Q: What does RPBE//rev-vdW-DF2 give for the reaction Si2H6* → 2 SiH3* on Si-terminated IrSi(011) (axes b < a < c) precovered with 5.1 F per nm² (cell cross-section 1.57 nm^2) (remark: any barrier to entering the layer is left out; only an estimate, as no saddle converged; further bonds break past the saddle)?
A: The E$_{TS}$ relative to the gas-phase reactant is 0.77 eV.